Computed values

formula & case & functional & remark & result \\
\hline
H-terminated Si(001)-(2×1) except at the reaction site & reaction Cl* + H* → HCl(g) (recombinative desorption) with one atom from each of two neighbouring top atoms that aren't dimerised (SiH-Cl and GeH-H), 2.36 nm² surface cell & rev-vdW-DF2//r2SCAN+rVV10 & r2SCAN+rVV10 missed its lab check on barriers; a lower path may exist & E_a 1.82 eV; backward barrier from the adsorbed products 1.23 eV \\
α-cristobalite SiO2 cut along the (101) plane and hydroxylated to 4.9 Q³ Si–OH groups per nm² & etch step (*O)2GeF2 + H2O(g) → (*O)GeF2(OH) + *OH (H2O breaking the Ge-O back bond; once the site has reacted with 1 HF; Ge in place of the reacting Si atom), 1.63 nm² surface cell & HSE06-D3(BJ)//r2SCAN+rVV10 with a CCSD(T) cluster correction & r2SCAN+rVV10 missed its lab check on barriers & intrinsic activation barrier (referenced to the adsorbed reactants) 0.76 eV; ΔE_TS vs. isolated reactants 0.41 eV; ΔE‡_rev 0.32 eV; overall energy barrier (largest rise from any state to a later one) 0.76 eV \\